Calculated properties

With DFT-HSE06, we obtain for Li on Si's site in α-Si3N4 (P31c) (on the 6c site with 4 N neighbours at a mean 1.74 Å) (remark: this charge state isn't settled) a distance from the Li atom to its nearest neighbour, N (charge +1) of 1.91 Å and a displacement of the Li atom from the lattice site (charge +1) of 1.31 Å.